First-principles data

Si(001)-(2×1) slab with the remaining surface sites passivated by hydrogen, band of the scissor of GeH2 bonded to two Si (one mode per cell) at the reacting site before the step Cl* + H* → HCl(g) (with one atom from each of two neighbouring top atoms that aren't dimerised (SiH-Cl and GeH-H); each site atom also has an outer H), 2.4 nm² cell
functional: r2SCAN+rVV10
remark: not checked against measurements; this method's intensities are noisy on Si and Ge, and weak ones by twofold or more
infrared intensity per cell for polarization perpendicular to the surface: 14 km/mol

α-cristobalite SiO<sub>2</sub>(101) slab bearing 4.9 single silanols (≡Si-OH) per square nanometer of surface, band of the bend of OH bonded to Si (mixed with the motion of the slab's own bonds; Si-O stretch of OH bonded to Si; the higher in wavenumber of 2 such; 3 modes per cell) at the reacting site before the step O-H* + HfBr4 → O-HfBr3* + HBr, 1.6 nm² cell
functional: r2SCAN+rVV10
remark: not checked against measurements
infrared intensity per cell for polarization perpendicular to the surface: 6.6 km/mol